DFT results

* Bi5SbSe4Te5 (space group Cm), -1.2% biaxial strain in the (001) plane: PBE+D3(BJ) elastic strain energy 2.028 meV atom⁻¹, mean biaxial stress (tension positive) -0.880 GPa
* Ga2SeTe2, free-standing 2D crystal, constrained to the Sb2SeTe2 lattice: DFT (PBE) (remark: doubtful) average DOS within approximately ±0.2 eV of the Fermi level 0.621 states/eV per atom
* TaSbO5 (space group Cmcm, no. 63): PET-MAD-S 1.6 (machine-learned potential) min. optical phonon freq. at Γ (imag. as negative) 51.41 cm^-1
* Cd6Se5Te (space group R3, no. 146), ε_[0001] = +2%, uniaxial: MACE-MPA-0 (machine-learned potential) elastic strain energy 2.047 meV atom⁻¹, uniaxial stress σ (positive in tension) 1.061 GPa